DFT results

Compound, Theory, Remark, 0 K thermochemical limit for the reaction [eV]
the gas-phase dissociative electron attachment e⁻ + MoCl4(PMe3)2 → MoCl4(PMe3)⁻ + PMe3, ωB97M-V//ωB97X-D3(BJ), not checked against measurements, -1.49